According to rev-vdW-DF2, (methylcyclopentadienyl)trimethylplatinum on pristine ruthenium (0001) (adsorbed as the whole molecule, 0.99 per square nanometre) (remark: partly dissociated, with a bond stretched by over 18%; at best metastable, as a reacted form is lower in r2SCAN+rVV10) has a closest bonding distance of adsorbate Pt to surface Ru of 2.67 angstrom.
At the RPBE//r²SCAN+rVV10 level, the reaction Pd* + 2 Cl* + PEt3(g) → Pd vacancy + PdCl2(PEt3)(g) at a top Pd atom (originally bonded to 4 Cl) on α-PdCl2 (110) (surface area of 1.55 nm² per cell) (remark: not checked against measurements) shows an overall ΔE per removed atom of -0.26 eV.